Simulation summary

HSE06 predicts that the (010) surface of NiV2Se4 (C2/m) (8.3 Å film) (remark: doubtful: it includes the strain energy of another functional's geometry) has a specific surface energy of 0.60 J/m^2.
HISS predicts that the (10-10) surface of Ca6NiAs2 (P-62m) (6.8 Å film) (remark: doubtful: it includes the strain energy of another functional's geometry) has a specific surface energy of 0.47 J/m^2.
PBEsol gives the SnLaO(100) surface (P4/nmm, No. 129) (10.1 Å film) a specific surface energy of 0.77 J/m^2.
HSE06 gives the CoHf3Ge2(001) surface (Pnma, No. 62) (5.1 Å film) (remark: doubtful: it includes the strain energy of another functional's geometry) a specific surface energy of 1.91 J/m^2.
PBEsol predicts that the NiBaSi(100) surface (P4/nmm, No. 129) (4.0 Å film) has a specific surface energy of 0.87 J/m^2.
PET-OMat-S (machine-learned potential) predicts that the (010) surface of Co5PdNi6 (Cmmm) (15.7 Å film) has a specific surface energy of 2.58 J/m^2.
HSE06 predicts that the ordered ZnS0.2Se0.4Te0.4(100) surface (I-4m2, No. 119) (4.1 Å film) has a specific surface energy of 0.25 J/m^2.
SCAN+rVV10 gives the (010) surface of Ba2SeTe (Pmmn) (10.2 Å film) (remark: doubtful: it includes the strain energy of another functional's geometry) a specific surface energy of 0.38 J/m^2.
HSE06 predicts that the Sn2Rh2Sr(100) surface (I4/mmm, No. 139) (4.4 Å film) (remark: doubtful: it includes the strain energy of another functional's geometry) has a specific surface energy of 1.09 J/m^2.
PBEsol gives the GaZnAu4Sc2(10-10) surface (R-3m, No. 166) (5.3 Å film) a specific surface energy of 1.06 J/m^2.
HSE06 gives the (110) surface of IrRh4 (I4/m) (8.5 Å film) (remark: doubtful: it includes the strain energy of another functional's geometry) a specific surface energy of 2.84 J/m^2.
r2SCAN+rVV10 predicts that the ordered Hg0.5Zn0.5Te(110) surface (I-42d, No. 122) (6.7 Å film) has a specific surface energy of 0.36 J/m^2.
HSE12s+SOC predicts that the (11-20) surface of PbSnO3 (R-3) (5.5 Å film) (remark: doubtful: it includes the strain energy of another functional's geometry) has a specific surface energy of 0.73 J/m^2.
r2SCAN+rVV10 predicts that the double perovskite TiNiLa2O6(010) surface (5.5 Å film) has a specific surface energy of 1.43 J/m^2.
HSE06 gives the CuAg2Mg(110) surface (Fm-3m, No. 225) (6.7 Å film) (remark: doubtful: it includes the strain energy of another functional's geometry) a specific surface energy of 0.93 J/m^2.
SCAN+rVV10 predicts that the ordered In0.5Al0.5As0.5Sb0.5(110) surface (Pmn2_1, No. 31) (3.7 Å film) (remark: doubtful: it includes the strain energy of another functional's geometry) has a specific surface energy of 0.53 J/m^2.
PBEsol gives the Cd2PbSe3(010) surface (C2/c, No. 15) (12.3 Å film) a specific surface energy of 0.34 J/m^2.
SevenNet-0 (machine-learned potential) predicts that the TaYGe(100) surface (P4/nmm, No. 129) (8.0 Å film) has a specific surface energy of 1.39 J/m^2.
MS-PBEl gives the WBa3O6(010) surface (C2/m, No. 12) (12.1 Å film) (remark: doubtful: it includes the strain energy of another functional's geometry) a specific surface energy of 0.52 J/m^2.
HSE06 gives the Ag2PdY3(110) surface (P4/mmm, No. 123) (10.0 Å film) (remark: doubtful: it includes the strain energy of another functional's geometry) a specific surface energy of 1.01 J/m^2.
r2SCAN predicts that the CoTi(001) surface (Cmcm, No. 63) (7.9 Å film) has a specific surface energy of 2.48 J/m^2.
r2SCAN+SOC predicts that the GaCuMg4(001) surface (C2/c, No. 15) (7.2 Å film) (remark: doubtful: it includes the strain energy of another functional's geometry) has a specific surface energy of 0.94 J/m^2.
HSEsol predicts that the ordered Ga0.2Al0.8P0.8As0.2(010) surface (Cm, No. 8) (5.8 Å film) (remark: doubtful: it includes the strain energy of another functional's geometry) has a specific surface energy of 1.06 J/m^2.
EAM (force field) gives the Ni2PtCo(100) surface (I4/mmm, No. 139) (3.6 Å film) a specific surface energy of 2.44 J/m^2.
PBEsol gives the Ag2FeLa5(010) surface (Pbam, No. 55) (18.3 Å film) a specific surface energy of 0.78 J/m^2.
r2SCAN+SOC predicts that the (11-20) surface of Ru3PtAl4 (R-3m) (10.5 Å film) (remark: doubtful: it includes the strain energy of another functional's geometry) has a specific surface energy of 2.41 J/m^2.
PBEsol gives the NiRbBr3(11-20) surface (P6_3/mmc, No. 194) (7.2 Å film) (remark: not the ground state) a specific surface energy of 0.13 J/m^2.
PET-OMat-S (machine-learned potential) predicts that the (11-20) surface of Mg2NiSi (P63/mmc) (4.1 Å film) has a specific surface energy of 1.02 J/m^2.
MACE-MPA-0 (machine-learned potential) gives the CoZr2Ge(001) surface (P2_1/m, No. 11) (13.7 Å film) a specific surface energy of 1.69 J/m^2.
WC gives the AgCl(11-20) surface (R3m, No. 160) (4.2 Å film) (remark: doubtful: it includes the strain energy of another functional's geometry) a specific surface energy of 0.14 J/m^2.
LDA predicts that the NiSi(110) surface (P4/mmm, No. 123) (9.2 Å film) (remark: doubtful: it includes the strain energy of another functional's geometry) has a specific surface energy of 1.41 J/m^2.
MACE-MPA-0 (machine-learned potential) gives the matlockite-type YOCl(100) surface (3.9 Å film) a specific surface energy of 0.35 J/m^2.